underdense amorphous InGaZnO₄ of density 4.75 g/cm³, Ga atom (neighbours O at 1.81, 1.85 and 1.87 Å; H at 1.60 Å; nearest metal Zn at 2.84 Å; 1.6 Å from the defect) at an O vacancy holding one H (charge -1; as H on metal; the missing O was bonded to 2 In and 1 Ga; nearest metals Ga at 1.8 Å, In at 2.2 Å, Zn at 2.7 Å, Ga at 3.0 Å and In at 3.2 Å) by HSE06 on r²SCAN geometries (remark: such values missed their lab check; a learned potential made the glass; it may ionize in a larger cell; metals trap two of the electrons, and in HSE06 such forms are almost never as stable as charge +1) -> ⁷¹Ga quadrupolar coupling constant C_Q -12.4 MHz, η (EFG) 0.75